{"compound": "monoclinic GeS4SeSn4", "space_group": "Cm, No. 8", "system": "point defect In_Sn (site 1 of 4), 1 out of 12", "method": "HSE06", "remark": "doubtful: it includes the strain energy of another functional's geometry", "substitution energy [eV]": -0.06}
{"compound": "trigonal S6SeSn4Te", "space_group": "P3m1, No. 156", "system": "point defect Al_Sn (site 4 of 4), 1 out of 16", "method": "r2SCAN+D3(BJ)-ATM", "remark": "doubtful", "substitution energy [eV]": -0.84}
{"compound": "PtTe", "space_group": "R-3m", "system": "Re substituting for Pt, 1 in 14", "method": "TM", "remark": "doubtful: it includes the strain energy of another functional's geometry", "substitution energy [eV]": 2.12}
{"compound": "elpasolite-type K2LiFeF6", "space_group": "Fm-3m", "system": "Br substituting for F, 1 in 24", "method": "r2SCAN+rVV10", "substitution energy [eV]": 3.76}
{"compound": "rutile iridium dioxide", "system": "point defect Na_Ir, 1 out of 8", "method": "PBEsol", "substitution energy [eV]": -0.03}
{"compound": "tetragonal NbW7", "space_group": "P4/mmm, No. 123", "system": "point defect Mo_W (site 4 of 4), 1 out of 28", "method": "SevenNet-l3i5 (machine-learned potential)", "substitution energy [eV]": -0.17}
{"compound": "AgGaTe2", "space_group": "I-42d", "system": "Ge substituting for Ga, 1 in 8", "method": "r2SCAN+SOC", "remark": "doubtful: it includes the strain energy of another functional's geometry", "substitution energy [eV]": 1.52}
{"compound": "rhombohedral Al2GaInO6", "space_group": "R-3, No. 148", "system": "point defect Cd_In, 1 out of 4", "method": "r2SCAN+rVV10", "substitution energy [eV]": 3.30}
{"compound": "ScOF", "space_group": "P41212", "system": "P substituting for O, 1 in 16", "method": "GAM", "remark": "doubtful: it includes the strain energy of another functional's geometry", "substitution energy [eV]": 7.11}
{"compound": "NiAs-type titanium monoselenide", "system": "point defect Re_Ti, 1 out of 18", "method": "r2SCAN+SOC", "remark": "doubtful: it includes the strain energy of another functional's geometry", "substitution energy [eV]": 3.78}
{"compound": "trigonal Ga2LaSi2", "space_group": "P-3m1, No. 164", "system": "point defect As_Si, 1 out of 18", "method": "r2SCAN", "substitution energy [eV]": -0.81}
{"compound": "trigonal CrF6MgRb", "space_group": "P312, No. 149", "system": "point defect Ni_Cr, 1 out of 6", "method": "PBEsol", "substitution energy [eV]": 3.94}
{"compound": "orthorhombic Ag3Pd13", "space_group": "Amm2, No. 38", "system": "point defect Li_Pd (site 5 of 7), 1 out of 26", "method": "SevenNet-0 (machine-learned potential)", "substitution energy [eV]": -1.17}
{"compound": "monoclinic In2Ni6SbSn", "space_group": "P2, No. 3", "system": "point defect Pb_In (site 2 of 2), 1 out of 6", "method": "r2SCAN", "substitution energy [eV]": 0.43}
{"compound": "triclinic Cu2HfS2Se", "space_group": "P-1, No. 2", "system": "point defect As_Se, 1 out of 4", "method": "LDA", "remark": "doubtful: it includes the strain energy of another functional's geometry", "substitution energy [eV]": 1.17}
{"compound": "trigonal ordered GaTe0.625S0.375", "space_group": "P3m1, No. 156", "system": "point defect Sb_S (site 2 of 3), 1 out of 9", "method": "PET-OMat-S+D3(BJ) (machine-learned potential)", "substitution energy [eV]": 1.42}
{"compound": "rhombohedral BaGe7P12", "space_group": "R-3, No. 148", "system": "point defect Al_Ge (6-fold site), 1 out of 14", "method": "PBEsol", "remark": "doubtful", "substitution energy [eV]": -0.56}
{"compound": "Hf3Ge2", "space_group": "P4/mbm", "system": "Sr substituting for Hf (4-fold site), 1 in 18", "method": "HSE06", "remark": "doubtful: it includes the strain energy of another functional's geometry", "substitution energy [eV]": 3.26}
{"compound": "rhombohedral barium titanium oxide", "space_group": "R3m, No. 160", "system": "point defect Ge_O, 1 out of 21", "method": "r2SCAN+D3(BJ)", "remark": "doubtful: it includes the strain energy of another functional's geometry", "substitution energy [eV]": 9.93}
{"compound": "cubic Fe13Ge3", "space_group": "Pm-3m, No. 221", "system": "point defect Ag_Fe (site 2 of 4), 1 out of 26", "method": "SevenNet-l3i5 (machine-learned potential)", "substitution energy [eV]": 1.84}
{"compound": "Cu3AsS4", "space_group": "P-43m", "system": "Cd substituting for As, 1 in 4", "method": "r2SCAN", "substitution energy [eV]": -0.94}
{"compound": "monoclinic As3SbTe6", "space_group": "P21/m, No. 11", "system": "point defect Si_Sb, 1 out of 4", "method": "HSE06+D3(BJ)", "remark": "doubtful: it includes the strain energy of another functional's geometry", "substitution energy [eV]": 0.81}
{"compound": "tetragonal Au2BiCu2Sn", "space_group": "I4mm, No. 107", "system": "point defect Ni_Au (next to 1 Au, 4 Bi, 4 Cu and 1 Sn), 1 out of 10", "method": "GAM", "remark": "doubtful: it includes the strain energy of another functional's geometry", "substitution energy [eV]": 0.40}
{"compound": "orthorhombic As4K7Nb", "space_group": "Pmn21, No. 31", "system": "point defect Ca_K (3-fold site), 1 out of 14", "method": "HSE06", "substitution energy [eV]": -0.20}
{"compound": "trigonal CdNa2STe", "space_group": "P3m1, No. 156", "system": "point defect Zn_Cd, 1 out of 9", "method": "PET-OMAD-S (machine-learned potential)", "substitution energy [eV]": 0.00}
{"compound": "orthorhombic AgBa2In4Zn3", "space_group": "C222, No. 21", "system": "point defect Cd_In (site 2 of 3), 1 out of 12", "method": "HSE06", "substitution energy [eV]": 0.28}
{"compound": "Cd4Zn3S4Se3", "space_group": "R3m", "system": "Br substituting for S (site 3 of 4), 1 in 12", "method": "r2SCAN-L", "remark": "doubtful: it includes the strain energy of another functional's geometry", "substitution energy [eV]": 1.07}
{"compound": "trigonal Ti2V5W5", "space_group": "P3m1, No. 156", "system": "point defect Mn_V (next to 2 Ti, 3 V and 9 W), 1 out of 15", "method": "HSE06", "substitution energy [eV]": 1.60}
{"compound": "orthorhombic SeSnSrTe", "space_group": "Pmm2, No. 25", "system": "point defect Ag_Sr, 1 out of 8", "method": "PBEsol", "substitution energy [eV]": 4.01}
{"compound": "Pt3ZrTeSe7", "space_group": "P3m1", "system": "P substituting for Se (site 7 of 7), 1 in 21", "method": "r2SCAN+D3(BJ)+SOC", "remark": "doubtful: it includes the strain energy of another functional's geometry", "substitution energy [eV]": 0.17}
{"compound": "A15 SbV3", "system": "point defect Ga_Sb, 1 out of 8", "method": "rev-vdW-DF2", "remark": "doubtful: it includes the strain energy of another functional's geometry", "substitution energy [eV]": -0.09}
{"compound": "MnFe8Pt3", "space_group": "P2/m", "system": "Pb substituting for Pt (next to 11 Fe and 1 Mn), 1 in 6", "method": "MACE-MPA-0 (machine-learned potential)", "remark": "not the ground state", "substitution energy [eV]": 2.14}